Simulation summary

Task: estimate the ωB97M-V/C-PCM//B3LYP-D4 with no outer waters and a literature proton hydration energy result for the redox pair [Ru(OH)2(H2O)4]⁺/[Ru(OH)2(H2O)4]⁰ (aqueous, n = 1) (remark: the same calculation in ωB97M-V/SMD missed its lab check).
Answer: standard half-cell reduction potential versus SHE -0.51 V

Q: What does r2SCAN give for HfO2 (Pbcn, SG 60) (epitaxially strained to the (001) plane of the polar phase at +2% biaxial strain, in its own lowest-energy orientation) (remark: not checked against measurements)?
A: The energy above the polar Pca2_1 film is 80.6 meV per formula unit.

Task: estimate the transition-state theory on ωB97M(2)//PBE0-D3(BJ) result for the gas-phase reaction GaCl2(NEtMe) → GaHCl2 + MeN=CHMe (remark: not checked against measurements).
Answer: log10(k∞/s⁻¹) at 200 °C -5.9, log10(k∞/s⁻¹) at 300 °C -2.5 and log10(k∞/s⁻¹) at 400 °C -0.2

Task: estimate the transition-state theory on optB88-vdW//r²SCAN+rVV10 result for the reaction [C5H14NSi]* + TaCl5 → Cl* + [C5H14NSi]TaCl4* at a full inhibitor layer of (dimethylamino)trimethylsilane (bound by SiMe3(NMe2) → SiC5H14N* + ½ H2; 2.0 per nm²) on bare tungsten(110) (supercell area 1.48 nm², p_gas = 10 Pa) (remark: not checked against measurements; an unconfirmed saddle; its electronic state is in doubt; with estimated vibrations).
Answer: log10 of the rate constant from the adsorbed state in s⁻¹ at 400 °C 7.0

Task: estimate the r²SCAN+rVV10 result for F2 adsorbed on H-terminated Si(110), with one H on each top Si atom (coverage 0.80 per nm², reacted: split into 2 × F (on Si), 1 F-F bond opened).
Answer: nonlocal dispersion component of E_ads -0.05 eV

Q: What does r²SCAN+rVV10 give for SiHMe3 adsorbed on bare MgO(100) (adsorbed without dissociation, 0.71/nm²)?
A: The closest bonding distance of adsorbate H to surface Mg is 2.19 angstrom.

Task: estimate the HSE06 result for a nearest-neighbor F_O–V_O pair in m-ZrO2 (charge 0, spin 1/2, on the O site with 4 Zr at a mean 2.21 Å and the O site with 3 Zr at a mean 2.09 Å, about C1 symmetry, nucleus: Zr with 5 O at 2.11 to 2.23 Å and 1 F at 2.23 Å, with the most spin) (remark: not checked against measurements).
Answer: C_Q(⁹¹Zr) -42.0 MHz and η_EFG 0.11

Q: What does r²SCAN on r²SCAN+rVV10 geometries give for a C atom (in C10H10Co2O4; bonded to H, C and Co, and to Ir of the surface) of reacted dicobalt hexacarbonyl tert-butylacetylene (split into C10H10Co2O4 (on Ir), CO (on Ir and O) and CO2 (with O from the slab, with no bond to the surface)) on Ir(111)-(2×2)-O (θ = 1/4, fcc sites) (coverage = 0.98/nm2) (remark: other products may be lower)?
A: The ground-state partial charge on C from Bader analysis is -0.29 e, the Bader charge on core-ionised C, counting the hole's positive charge is -1.16 e and the Bader electrons gained by the adsorbate upon core-hole creation (overestimates the charge transfer) is 1.04.